Calculated properties

AgGaHg$_2$Se$_4$ (I$\bar{4}$2m, tetragonal) was studied in HSE, where its calculated bandgap energy equals 0.58 eV.
pyroxene-type BiGaO$_3$ was studied in mBEEF (remark: doubtful: it includes the strain energy of another functional's geometry), where its E$_f$ equals -1.69 eV atom⁻¹.
Ag$_3$CuGe$_4$P$_4$S$_4$ (R3m, rhombohedral) was studied in r²SCAN, where its E$_f$ equals -0.18 eV atom⁻¹.
HfInPd$_2$(110) (P4/mmm, tetragonal) (4.7 Å film) was studied in HSE, where its calculated bandgap energy equals 0.00 eV. Experimentally, bulk HfInPd2 (Heusler, Fm-3m) has a band gap of 0 eV (a metal, no gap).